Calculated properties

hexagonal MnTe(0001) on cubic ZnSe(111)A by r²SCAN+rVV10 with HSE06 band edges → valence band offset Ev(MnTe) − Ev(ZnSe) 1.72 eV, conduction band offset Ec(MnTe) − Ec(ZnSe) 0.443 eV
Mo(110) on Ta-ended TaN(0001) (ε-TaN structure) by r²SCAN+rVV10 → work of separation (WoS) 5.88 J/m^2, work of adhesion (limited to the metal's work of cohesion) 5.88 J/m^2, contact angle 41.9 deg, vertical distance across the interface 2.24 Å
defect chalcopyrite zinc gallium telluride(103) surface by r²SCAN+rVV10 → surface energy per unit area 0.5 J/m^2
amorphous Y0.6B0.4O1.5 on GaN by r²SCAN with hybrid band edges (remark: a learned potential made the glass) → hole barrier height 1.46 eV